We ran r²SCAN molecular dynamics on the P recoil in cubic Ga1 P1 (space group F-43m) (bonded to 4 Ga, 144-atom cell at 0 K, kicked along [-0.2 -1 -0.57], 29° from pointing at a bonded neighbour, on a line that passes 1.1 Å from the Ga atom 2.1 Å ahead, one trajectory after a recoil of 20.6 eV) and found that its residual Ga vacancy count is 0.00, its residual P vacancy count is 0.00, its number of displaced atoms remaining (interstitial, off-site or antisite) is 2, its like-atom replacement count is 0.00 and its final PKA displacement is 2.2 Å.